Simulation summary

Crystal & Space group & System & Method & Elastic strain energy [meV/atom] & Half-trace of the in-plane stress tensor (compression negative) [GPa] \\
\hline
MgZrN2 & R-3m, No. 166 & -2% isotropic strain within the (0001) plane & DFT-r2SCAN & 16.05 & -11.35 \\